Computed values

compound  symmetry  functional  result  expt.
Na4In3AlTe8  P-4  r²SCAN+rVV10  mass per unit volume 4.27 g cm⁻³; formation energy with respect to competing phases 19 meV atom⁻¹; atomization energy per atom 3.00 eV/atom  -
AlTiOs2  #123  r2SCAN  mass per unit volume 13.47 g cm⁻³; formation energy with respect to competing phases 15 meV atom⁻¹; atomization energy per atom 6.78 eV/atom; N(E_F) 0.67 per eV per atom  -
CoFeThSi2  #119  PBEsol  mass per unit volume 8.80 g cm⁻³; formation energy with respect to competing phases -5 meV atom⁻¹; N(E_F) 0.50 per eV per atom  -
Be2CaN2  #140  r2SCAN  mass per unit volume 2.73 g cm⁻³; formation energy with respect to competing phases -92 meV atom⁻¹; atomization energy per atom 5.13 eV/atom  -
PaTa2B3O12  C2/c  r2SCAN  mass per unit volume 7.92 g cm⁻³; formation energy with respect to competing phases 44 meV atom⁻¹; atomization energy per atom 7.18 eV/atom  -
GaNi4Zr4Ge2As  #121  r2SCAN  mass per unit volume 7.34 g cm⁻³; formation energy with respect to competing phases -4 meV atom⁻¹; atomization energy per atom 5.43 eV/atom  -
Zr4P3Te  #187  r2SCAN  mass per unit volume 6.05 g cm⁻³; formation energy with respect to competing phases 13 meV atom⁻¹; atomization energy per atom 5.85 eV/atom; N(E_F) 0.35 per eV per atom  -
ThBi2  P4/nmm  r²SCAN+rVV10  mass per unit volume 11.30 g cm⁻³; formation energy with respect to competing phases -55 meV atom⁻¹; atomization energy per atom 4.47 eV/atom; N(E_F) 0.35 per eV per atom  -
ordered Li3Sn0.5Ge0.5  #123  r2SCAN  mass per unit volume 2.96 g cm⁻³; formation energy with respect to competing phases 27 meV atom⁻¹; atomization energy per atom 2.45 eV/atom; N(E_F) 0.32 per eV per atom  -
Bi3La19Ba5S29  #1  r2SCAN  mass per unit volume 5.53 g cm⁻³; formation energy with respect to competing phases 49 meV atom⁻¹; atomization energy per atom 5.50 eV/atom  -
Li2AlNbO4  P63/mmc  r2SCAN  mass per unit volume 4.67 g cm⁻³; formation energy with respect to competing phases 10 meV atom⁻¹; atomization energy per atom 5.85 eV/atom  -
BaSe3  P-421m  r²SCAN+rVV10  mass per unit volume 5.51 g cm⁻³; formation energy with respect to competing phases -43 meV atom⁻¹; atomization energy per atom 3.85 eV/atom  density = 5.52 g/cm³ (BaS3 type, X-ray powder diffraction)